{"compound": "HfTi2VO8", "space_group": "Immm", "system": "(010) surface, 9.8 Å film", "method": "DFT-r2SCAN", "surface energy [J m⁻²]": 0.65}
{"compound": "AgGaOS", "space_group": "P21/c", "system": "(001)-oriented surface, thickness t = 5.8 Å", "method": "DFT (LDA)", "remark": "doubtful: it includes the strain energy of another functional's geometry", "surface energy [J m⁻²]": 0.62}
{"compound": "SnTi2", "space_group": "Cmcm", "system": "(001)-oriented surface, thickness t = 8.9 Å", "method": "DFT-PBEsol", "surface energy [J m⁻²]": 1.77}
{"compound": "Zr2Rh2In", "space_group": "P4/mbm", "system": "(100) surface, 7.5 Å film", "method": "PET-OMat-S (machine-learned potential)", "surface energy [J m⁻²]": 1.58}
{"compound": "WPt5", "space_group": "R32", "system": "(10-10) surface, 8.3 Å film", "method": "DFT-r2SCAN", "surface energy [J m⁻²]": 2.18}
{"compound": "CN3Ti2V2", "space_group": "R-3m", "system": "(11-20)-oriented surface, thickness t = 7.4 Å", "method": "DFT-r2SCAN", "surface energy [J m⁻²]": 2.76}
{"compound": "FeSi2Zr2", "space_group": "P4/mbm", "system": "(100)-oriented surface, thickness t = 12.3 Å", "method": "DFT (LDA)", "remark": "doubtful: it includes the strain energy of another functional's geometry", "surface energy [J m⁻²]": 2.48}
{"compound": "HfP2Y", "space_group": "R-3m", "system": "(11-20)-oriented surface, thickness t = 5.7 Å", "method": "mBEEF", "remark": "doubtful: it includes the strain energy of another functional's geometry", "surface energy [J m⁻²]": 1.52}
{"compound": "AlCOY", "space_group": "P63mc", "system": "(11-20)-oriented surface, thickness t = 8.6 Å", "method": "DFT-r2SCAN", "surface energy [J m⁻²]": 1.79}
{"compound": "Heusler NbCo2Al", "space_group": "Fm-3m", "system": "(110) surface, 8.3 Å film", "method": "SOGGA", "remark": "doubtful: it includes the strain energy of another functional's geometry", "surface energy [J m⁻²]": 2.49}
{"compound": "Al2N2Ti3V", "space_group": "P3m1", "system": "(11-20)-oriented surface, thickness t = 5.9 Å", "method": "r²SCAN+D3(BJ)", "surface energy [J m⁻²]": 2.75}
{"compound": "At6Cs2Po", "space_group": "Fm-3m", "system": "(111)-oriented surface, thickness t = 13.8 Å", "method": "optB88-vdW", "remark": "doubtful: it includes the strain energy of another functional's geometry", "surface energy [J m⁻²]": 0.15}